With HSEsol, we obtain for Hf₄GeC₂P in P6̄m2, no. 187 a density of states within about 0.2 eV of the Fermi energy of 0.252 states/eV per atom.
Calculations on ScHfN₂(110) surface in P4/mmm, no. 123 (film thickness 11.2 Å) with OFR2 yield a density of states within about 0.2 eV of the Fermi energy of 0.276 states/eV per atom.
Calculations on ZrTiPd in P4/nmm, no. 129 with GGA-PBEsol yield a density of states within about 0.2 eV of the Fermi energy of 0.836 states/eV per atom.
Calculations on Zr₂TiAu(110) surface in P4/mmm, no. 123 (film thickness 4.4 Å) with BEEF-vdW yield a density of states within about 0.2 eV of the Fermi energy of 1.511 states/eV per atom.
Calculations on a thin film exposing the (100) face of scandium nickel borocarbide (ScNi₂B₂C) (about 8 Å thick, orientation given in the ordered crystal's axes, with cobalt in place of the outermost nickel) with HSE yield a density of states within about 0.2 eV of the Fermi energy of 0.285 states/eV per atom.
With HISS, we obtain for Au₂AgAl(110) surface in P4/mmm, no. 123 (film thickness 8.7 Å) (remark: doubtful) a density of states within about 0.2 eV of the Fermi energy of 0.276 states/eV per atom.
Calculations on Au2Pd3Sn2 in C2/m with r²SCAN+SOC yield a density of states within about 0.2 eV of the Fermi energy of 0.300 states/eV per atom.
Calculations on the (0001) surface of Mn3N2 in R-3c (9.1 Å film) with PBEsol+SOC yield a density of states within about 0.2 eV of the Fermi energy of 0.707 states/eV per atom, a maximum local spin moment of 2.583 Bohr magnetons and a highest atom-resolved orbital moment m_L in absolute value of 0.004 Bohr magnetons.
With HISS, we obtain for Sc₂SbTe(112̄0) surface in R3̄m, no. 166 (film thickness 8.2 Å) a density of states within about 0.2 eV of the Fermi energy of 0.609 states/eV per atom.
Calculations on the (100) surface of SrMgTiPt2 in I-4m2 (8.5 Å film) with MGGAC yield a density of states within about 0.2 eV of the Fermi energy of 0.991 states/eV per atom.
Calculations on the (10-10) surface of Sc3Zn4Si2 in P-62m (5.6 Å film) with LDA yield a density of states within about 0.2 eV of the Fermi energy of 0.500 states/eV per atom.
Calculations on Zr₄In₂N(101) surface in I4₁/amd, no. 141 (film thickness 8.7 Å) with HISS yield a density of states within about 0.2 eV of the Fermi energy of 0.612 states/eV per atom.
Calculations on the (101) surface of Pd4Ni in I4/mmm (8.1 Å film) with r²SCAN (remark: doubtful: two programs disagree under PBEsol) yield a density of states within about 0.2 eV of the Fermi energy of 0.988 states/eV per atom and a maximum local spin moment of 1.195 Bohr magnetons.
With LDA, we obtain for VPt₇(100) surface in I4/mmm, no. 139 (film thickness 3.9 Å) a density of states within about 0.2 eV of the Fermi energy of 1.197 states/eV per atom and a maximum local spin moment of 0.001 Bohr magnetons.
With LDA, we obtain for Y₅Bi₄S(110) surface in I4/m, no. 87 (film thickness 20.4 Å) a density of states within about 0.2 eV of the Fermi energy of 0.299 states/eV per atom.
Calculations on Fe₅Co₃Pd₂ in P4/mmm, no. 123 with GGA-PBEsol yield a density of states within about 0.2 eV of the Fermi energy of 0.842 states/eV per atom, a spin polarization near the Fermi level of -66.52 %, a G_Hill of 85.10 GPa, a Hill-averaged Young's modulus of 223.6 GPa, an elastic stiffness coefficient c11 of 292.2 GPa and an elastic stiffness coefficient c12 of 117.0 GPa.